## baddeleyite-type HfO2, substitutional lutetium on the hafnium site adjacent to substitutional carbon on the oxygen site
HSE results
remark: the host may rearrange around C_O–Lu_Hf(+5); C_O–Lu_Hf(+5) may not be converged; shallow levels aren't counted
q_max (most positive stable charge): 5 e